NaCaLuH₆ in P-6, at p = 10 GPa
functional: PBEsol+D3(BJ)
V/N: 8.8 A^3/atom

Fr₂AgAsCl₆ in Fm-3m, biaxial ε∥ = +1.2%, (001) plane
functional: r²SCAN
ε(0): 18.7

MgAg₂SnSSe₃ in Cm
functional: GGA-PBEsol
VRH shear modulus G: 13.28 GPa
modulus of elasticity (Hill average): 36.79 GPa
ν_VRH: 0.385
longitudinal sound speed in the polycrystalline material: 3.754 km/s
speed of sound (shear waves, polycrystal): 1.621 km/s
ΘD (elastic): 184.6 K

Rb₂AcLaSe₄ in P2/m
functional: HSE
speed of sound (shear waves, polycrystal): 1.947 km/s
ΘD (elastic): 195.9 K

NiAuIn in Imma
functional: GGA-PBEsol
longitudinal sound speed in the polycrystalline material: 4.027 km/s
speed of sound (shear waves, polycrystal): 2.094 km/s
ΘD (elastic): 266.4 K

CoZnSn2O6 in R3
functional: DFT-LDA
remark: doubtful: it includes the strain energy of another functional's geometry
ΔHf: -1.53 eV atom⁻¹

ordered PbS₀.₆Te₀.₄ in I-4m2
functional: HSE
calculated band gap Eg: 0.76 eV

AlN (aluminium nitride), uniaxial ε_[0001] = +1%, ε⊥ = 0
functional: GGA-PBEsol
lowest q = 0 optical phonon frequency ν_opt (minus sign if imaginary): 232.9 1/cm

VTaCB in P-6m2
functional: r²SCAN
resistivity ρ at 300 K: 16.2 micro-ohm cm

Ga₃SbN₂ in Cmc2₁
functional: GGA-PBEsol
highest zone-center phonon frequency of the computed cell: 577.9 1/cm
ΔH_mix relative to GaN (P63mc) and GaSb (P63mc): 271.3 meV per atom

NaBHfO₄ in I-4
functional: HISS
calculated direct band gap: 6.789 eV
harmonic average of the effective mass of holes over crystal directions: 3.012 m0
VRH shear modulus G: 32.70 GPa
modulus of elasticity (Hill average): 82.78 GPa
c11: 114.6 GPa
c12: 31.51 GPa

zinc-blende cadmium monosulfide, biaxial ε∥ = +1%, (111) plane
functional: PET-MAD-S 1.6 (machine-learned potential)
orientation-averaged phonon thermal conductivity at room temperature: 16.36 W/m·K
phonon thermal conductivity perpendicular to the c-axis at room temperature: 16.45 W/m·K
κph ∥ c at room temperature: 16.18 W/m·K
mean κ_lat of the monoisotopic crystal at room temperature: 17.23 W/m·K
lab value: unstrained CdS (P63mc): thermal conductivity = 20 W/(m K) (300 K, approximate); unstrained CdS (greenockite, P63mc): thermal conductivity = 14 W/(m K) (in the basal plane); unstrained CdS (wurtzite, P63mc): thermal conductivity = 0.2 W/(cm K) (along c)

Ti3V3C4Si2 in P3m1
functional: DFT-LDA
remark: doubtful: it includes the strain energy of another functional's geometry
ΔHf: -0.75 eV atom⁻¹

ordered Cd₀.₅Hg₀.₅S in C2
functional: r²SCAN
lattice parameter a: 20.32 Å
cell length b: 4.077 Å
unit-cell edge length c: 7.045 Å
crystal density: 6.862 g/cm3
average distance from each atom to its closest neighbor: 2.441 Å
conventional-cell β: 110.2 deg

GaAlBAs₃ in Imm2
functional: revM06
calculated direct band gap: 2.874 eV

kesterite Cu2ZnGeS4 in I-4, -1.5% biaxial strain in the (110) plane
functional: GGA-PBEsol
V/N: 17.9 A^3/atom

chalcopyrite lithium selenoindate in I-42d
functional: r²SCAN
V/N: 26.3 A^3/atom

CuBC₄N₄ (copper(I) tetracyanoborate) in P-43m, ε_biax = +2.4% in the (111) plane, all other strains zero
functional: GGA-PBEsol
remark: without LO-TO splitting
highest-frequency Γ mode without LO–TO splitting: 2232 1/cm

Sn₃GeS₂Se₆ in P3m1
functional: MACE-MPA-0+D3(BJ) (machine-learned potential)
lowest q = 0 optical phonon frequency ν_opt (minus sign if imaginary): 15.16 1/cm

SrNa2SiS3Se in Cm
functional: r²SCAN
V/N: 23.1 A^3/atom

K2CaIBr3 in Cm, +3% uniaxial strain along [010], other dimensions held
functional: MACE-MPA-0 (machine-learned potential)
strain energy: 2.981 meV per atom
tension-positive uniaxial stress: 0.846 GPa

MgTaRh2 in Fm-3m
functional: HSE
V/N: 15.1 A^3/atom

HfZrNbN₃ in P-6m2
functional: optB86b-vdW
remark: doubtful: it includes the strain energy of another functional's geometry
ΔHf: -1.69 eV atom⁻¹

Mg₃N₂ (trimagnesium dinitride) in R-3c
functional: DFT-LDA
ΔHf: -0.96 eV atom⁻¹
lab value: Mg3N2 (Ia-3): formation enthalpy = -461.2 kJ/mol, or -0.956 eV/atom (298 K)